rev-vdW-DF2 gives Ni(dmap) adsorbed on Al/Ni-terminated NiAl(110) (dmap: 1-dimethylamino-2-propoxide) an internal Ni-N bond length of the adsorbate of 2.04 Å and a d_max(C-N) within the adsorbate of 1.49 Å.
rev-vdW-DF2 predicts that Ru(CH3C(O)CC(CH3)O)(acac)2 adsorbed on Al-terminated RuAl(100) (acac: acetylacetonate) (remark: close to its periodic image, so may depend on the cell's size) has a closest Ru(ads)–Al(surf) contact of 2.73 Å, a closest O(ads)–Al(surf) contact of 1.80 Å, a closest C(ads)–Al(surf) contact of 2.10 Å, a length of the longest C-C bond within the adsorbed species of 1.53 Å, a d_max(Ru-O) within the adsorbate of 2.15 Å and a d_max(C-O) within the adsorbate of 1.48 Å.
ωB97M-V//ωB97X-D3(BJ) gives gaseous SrCp (name: (cyclopentadienyl)strontium) a Sr 5s character of the orbital vacated on vertical ionization of 90 %, a weight of the vertical-ionisation hole orbital outside the span of the occupied free-atom shells of 7 % and a r_rms of the orbital vacated on vertical ionisation of 2.5 Å.
transition-state theory on r2SCAN+rVV10 predicts that MoF6 adsorbed on a full inhibitor layer of butylphosphonic acid (bound by BuPO3H2 + OH* → PC4H10O3* + H2O; 5.4 per nm²), less one molecule per cell, on a-Al2O3 with an OH site density of 7.2 sites/nm² (supercell area 1.11 nm², p_gas = 10 Pa) (remark: not checked against measurements; one patch of a glass that a learned potential made; the reference layer relaxed to a lower form; the slab has a lower form; with estimated vibrations) has a log10 θ_mol,eq (fractional, non-reactive) at 400 °C of -5.0.
optB88-vdW//r2SCAN+rVV10 predicts that the reaction O-H* + SiMe2(nOct)(NMe2) → O-SiMe2(nOct)* + HNMe2 (SiMe2(nOct)(NMe2) = (dimethylamino)dimethyl(octyl)silane) on SiOCH, modeled as methylated amorphous SiO2 with 2.8 Si-CH3 and 1.4 OH per nm² (slab cell with a surface area of 2.90 nm²) (remark: r2SCAN+rVV10 missed its lab check on barriers; one patch of a glass that a learned potential made; the slab may have a lower form) has an activation barrier from the adsorbed state of 0.59 eV and an apparent barrier (transition state vs. separated reactants) of -0.82 eV.
harmonic transition-state theory on RPBE//rev-vdW-DF2 predicts that CH4* dissociation to CH3* + H* on I/Ir(111) with 5.8 I atoms/nm² (lateral cell area: 1.03 nm²) has a log10 k_b (s⁻¹ per site, unit coverages) at 300 °C of 6.7 and a log10 of the probability of reaction per impinging gas molecule at 300 °C, provided the layer does not block it of -14.5.
transition-state theory on rev-vdW-DF2//r2SCAN+rVV10 gives the reaction Hf(MeCp)2Me(OMe) → C14H19HfO* + H* (by C-H scission; Hf(MeCp)2Me(OMe) = methoxo(methyl)bis(methylcyclopentadienyl)hafnium) at a full inhibitor layer of pyridine (bound by pyridine → C5H4N* + ½ H2; 4.7 per nm²) on clean W(110) (supercell area 1.48 nm², p_gas = 10 Pa) (remark: not checked against measurements; a product has no bond to the surface, and might desorb; the inhibitors move aside, over an unknown barrier; with estimated vibrations) a log10 of the rate constant of the reverse reaction in s⁻¹ at 250 °C of -2.7.
r2SCAN-D4//ωB97X-D3(BJ) predicts that the gas-phase dissociative ionization e⁻ + CH2FCH=CH2 → allyl + F⁺ + 2 e⁻ (parent molecule: 3-fluoropropene, allyl: allyl radical) has a 0 K thermochemical limit for the reaction of 21.44 eV.
PBEsol on rescaled r2SCAN geometries predicts that a free-standing 0.75 nm thick (111) film of Mo3Al in Pm-3n (11 atomic layers, both faces Al-terminated) (remark: this method missed its lab check on elements' work functions) has a workfunction ϕ of 4.23 eV.
HSE06//r2SCAN+rVV10 gives the removal of one surface atom as H2O(g) on hydroxyl-covered (111) facet of bixbyite-structured In2O3 carrying 3.4 bridged OH groups per square nanometer, after taking up 1.1 HCl per square nanometer (A = 1.78 nm² per surface cell) (remark: not checked against measurements; a rebuilt layer, which a real surface needn't reach; an upper bound) a ΔE_rem (minimum over sites found, any ligands supplied by the surface) of 0.98 eV.
ωB97M-V//ωB97X-D3(BJ) predicts that bond scission in a free Fe(CO)3 molecule to form Fe(CO)2 and CO (remark: not checked against measurements) has an energy required to break the bond at T = 0 K of 1.13 eV.
PBE0-D3(BJ) gives the gas-phase reaction Al(OiPr)3 + H2O → Al(OH)(OiPr)2 + iPrOH (remark: not checked against measurements; the saddle lies below the separated products; the reactants first form a complex; the barrier from the reactants' complex may be much higher) a ΔH‡ (298 K), one step, relative to separated reactants of -67.1 kJ/mol and an entropy of the transition state relative to the separated reactants at 298 K and 1 bar, single step of -150 J/(mol K).
harmonic transition-state theory on optB88-vdW//rev-vdW-DF2 gives SiI3OC(CH3)(CHC(CH3)(O))* → SiI2OC(CH3)(CHC(CH3)(O))* + I* on Co/Si-terminated CoSi(100) (remark: the same calculation in rev-vdW-DF2 missed its lab check on barriers; a lower, chelated state may have been missed) a 200 °C forward rate constant, log10(k/s⁻¹) of 10.4, a 300 °C forward rate constant, log10(k/s⁻¹) of 10.9 and a 400 °C forward rate constant, log10(k/s⁻¹) of 11.3.
PBEsol gives antipolar orthorhombic (Pbca) HfO2 with Ga on 12.5% of the cation sites and Nb on 12.5% of the cation sites (stress-free, one quasi-random Hf24Ga4Nb4O64 cell) (remark: not checked against measurements) a ΔE relative to the polar Pca2_1 phase of 10.5 meV per formula unit.
LAK on r2SCAN geometries predicts that an In atom (bonded to 5 O; 3.90 Å from the defect) at an O vacancy holding two H (charge 0; as two H on metals; the missing O was bonded to 1 In and 2 Ga; nearest metals Ga at 1.8 Å, In at 2.2 Å, Ga at 2.5 Å, Ga at 2.9 Å and Ga at 3.5 Å) in amorphous indium gallium oxide with an atomic In:Ga ratio of 3:1 (remark: such values missed their lab check, which had only other elements; a learned potential made the glass) has an indium-115 quadrupolar coupling C_Q of 261 MHz.
r2SCAN predicts that one oxygen atom introduced into the amorphous Ta50N32O18 structure (in one cell, at the highest saddle of the easiest endless path, with nearby atoms Ta 1.93, Ta 1.97, Ta 2.30, Ta 2.41 Å away) (remark: a learned potential made the glass) has a q_Bader(O) of -1.28 e, an O partial volume (approx.) of 10.1 Å^3 and a maximum atomic displacement in the host (occurring for Ta) of 0.41 Å.
RPBE gives MoPt in Pmma (remark: not checked against measurements) an A_FS (sum of spin-up and spin-down) of 32.1 Å⁻², an average carrier speed at the Fermi level of 4.72 ×10⁵ m/s and a density of states at the Fermi level of 0.881 states/(eV atom).
r2SCAN+rVV10 predicts that B on Te's site in free-standing monolayer 2H-MoTe2 (remark: not checked against measurements) has a formation energy when neutral (from α-B and solid Te) of 2.48 eV.
B3LYP-D4/C-PCM predicts that the first intermediate species in the splitting of the Si–O linkage of Si(OSiH3)2F–OSiH3 (a molecular cluster model of SiO2) by NH3 attack in water (3 further explicit waters, etchant at 1 mol/L, associative path; at this point: adduct) has a Si(central)–O(leaving) bond length of 1.654 Å, a new Si–N bond length of 1.928 Å and an angle between the newly bound group and the leaving group at the reaction center of 89 deg.
ωB97M-V/SMD//B3LYP-D4 gives the first transition state in the aqueous cleavage of the Si-Si bond of SiH2(OH)-SiH2OH (a cluster model of silicon) by water (3 further explicit waters, in pure water, associative path; at this point: Si-O forms and 2 H transfers) a WBI(Si–Si_leaving) of 0.90, an IAO partial charge of the central Si of 0.90 e, a leaving Si atom charge (IAO) of 0.74 e and a Si-O Wiberg bond order (forming bond) of 0.42.
RPBE//r2SCAN+rVV10 gives the reaction H(g) → H(surface) on nickel (110) surface, bare before adsorption, with 1.5 × 10¹⁴ H atoms/cm² adsorbed (A = 0.68 nm² per surface cell) (remark: r2SCAN+rVV10 missed its lab check; its electronic state is in doubt) an average reaction energy from zero to this coverage of -2.42 eV.
HSE06-D3(BJ)//r2SCAN+rVV10 predicts that the reaction AsH3(g) → AsH2* + H* (dissociative adsorption) at the two atoms of one dimer (bare As and bare As) on c(4×4)β reconstruction of clean GaAs(001) (site: central dimer of a block, cell area: 1.28 nm²) (remark: not checked against measurements; other bonds change too) has a reaction energy relative to the separated reactants of 0.78 eV.
LDA gives (Ca, Zr) co-doped layered hexagonal GaN with 25% Ca and 25% Zr on the cation sites, layers held flat (zero external stress, random alloy modelled by one Ga24Ca12Zr12N48 SQS) (remark: not checked against measurements) a unit-cell edge length a of 3.579 Å and a c lattice parameter of 4.628 Å.
r2SCAN+SOC + Boltzmann transport with a constant mean free path gives fluorite-type AuGa2 (structure optimized with r2SCAN) (remark: not checked against measurements) a [ρ(B) − ρ(0)]/ρ(0) (orbital, B ⊥ J, mean of three axes, Bλ = 100 T nm) of 0.85 %, a [ρ(B) − ρ(0)]/ρ(0) (orbital, B ⊥ J, mean of three axes, Bλ = 1000 T nm) of 23 %, a longitudinal orbital magnetoresistance Δρ/ρ at Bℓ = 100 T nm, averaged over three axes of 0.51 % and a longitudinal orbital magnetoresistance Δρ/ρ at Bℓ = 1000 T nm, averaged over three axes of 17 %.